Calculated properties

We ran r²SCAN ΔSCF on r²SCAN+rVV10 geometries on a surface Pt atom (bonded to 9 Pt, and to C of the adsorbate; 0.2 Å above the adsorbate-free surface's top heavy atom; one of 3 alike) beside intact adsorbed Mo(CO)6 on clean Pt(111) (adsorbate coverage of 0.94 per nm²) (remark: its lab check passed, but had no case like this; at best metastable, as a reacted form is lower) and found that its Pt 4f7/2 binding energy (referenced to the Fermi level, calibrated to one measured line) is 71.82 eV, its Pt 4f7/2 binding energy shift relative to the substrate peak is 0.76 eV, its initial-state component of the Pt 4f7/2 binding energy shift with respect to the substrate line is 0.40 eV and its final-state (screening) contribution to the Pt 4f7/2 binding energy shift from the substrate line is 0.36 eV.

We ran r²SCAN ΔSCF on r²SCAN+rVV10 geometries on a Pt atom (in C8H13Pt; bonded to 7 C, and to 3 Cu of the surface) of the adsorbed product of the step Pt(MeCp)Me3 → Pt(MeCp)Me2* + Me* on clean Cu(111) (adsorbate coverage of 1.14 per nm²) (remark: its lab check passed, but had no case like this; its calibration, in a metal, may not carry over; the product may have lower forms; less sure for a transition metal in a compound) and found that its Pt 4f7/2 binding energy (referenced to the Fermi level, calibrated to one measured line) is 72.66 eV.